{"formula": "tetragonal SrScP (strontium scandium phosphide)", "sg": "P4/nmm", "case": "(100) slab, 16.6 Å thick", "xc": "HSE03", "remark": "doubtful: it includes the strain energy of another functional's geometry", "surface energy [J/m2]": 0.78}
{"formula": "hexagonal Y₃MnAl₃Si₂ (yttrium manganese aluminum silicide)", "sg": "P6̄2m", "case": "(101̄0) slab, 11.8 Å thick", "xc": "HSE03", "remark": "not the ground state; doubtful", "work function [eV]": 2.91}
{"formula": "OsGa2", "sg": "Fddd", "case": "(001) surface, 10.9 Å film", "xc": "LAK", "remark": "doubtful: it includes the strain energy of another functional's geometry", "surface energy [J/m2]": 1.61}
{"formula": "Ba2Pt2InSnGe4", "sg": "P4mm", "xc": "HSEsol", "calculated band gap [eV]": 0.00}
{"formula": "tetragonal Na₃BrI₂", "sg": "I4/mmm", "case": "(110) slab, 12.6 Å thick", "xc": "PBEsol", "surface energy [J/m2]": 0.11}
{"formula": "Mg5Sb", "sg": "Cmmm", "case": "(100) surface, 4.4 Å film", "xc": "BEEF-vdW", "work function [eV]": 4.05}
{"formula": "orthorhombic Ni₃B (nickel boride)", "sg": "Cmcm", "xc": "HSEsol", "calculated band gap [eV]": 0.00, "experiment": "Ni3B (Pnma): band gap = 0 eV (a metal, no gap)"}
{"formula": "GaSF", "case": "Sn substituting for Ga in a sheet, 1 in 12", "xc": "PBEsol", "net spin moment of the cell [μB]": 1, "largest spin moment on one atom [μB]": 0.161}
{"formula": "ZrSeTe", "case": "neutral V_Te center in a sheet, simulation box of 36 atoms", "xc": "LDA", "work function [eV]": 5.04}
{"formula": "cubic Cu₃Sb (copper antimonide)", "sg": "Pm3̄m", "xc": "PBEsol", "density of states within about 0.4 eV of the Fermi level [states/eV per atom]": 0.290}
{"formula": "tetragonal Nb₄AlB (niobium aluminum boride)", "sg": "P4/mcc", "case": "neutral Nᵢ center, supercell size: 24 atoms, reference: pure elements", "xc": "LDA", "remark": "doubtful: it includes the strain energy of another functional's geometry", "defect formation energy [eV]": -1.78}
{"formula": "tetragonal HfTaAu intermetallic", "sg": "P4/nmm", "case": "(100) slab, 10.3 Å thick", "xc": "r2SCAN+SOC", "remark": "doubtful: it includes the strain energy of another functional's geometry", "surface energy [J/m2]": 2.33}
{"formula": "monoclinic Li₂ZnSnSe₄ (lithium zinc tin selenide)", "sg": "Pc", "case": "Pb_Li center (site 1 of 2), 1 in every 8 substituted", "xc": "LDA", "remark": "doubtful: it includes the strain energy of another functional's geometry", "substitution energy [eV]": 2.62}
{"formula": "orthorhombic black P", "xc": "vdW-DF2", "bulk modulus [GPa]": 28, "experiment": "bulk modulus = 30.4 GPa (black, 298 K, isothermal)"}
{"formula": "PdF4", "sg": "Cmce", "case": "sheet, 1 layer", "xc": "HSE06+D3(BJ)", "ionization energy [eV]": 10.69}
{"formula": "monoclinic Na₂LaSbTeS₃", "sg": "Pm", "xc": "PET-OMAD-S (machine-learned potential)", "energy of formation [eV/atom]": -1.13}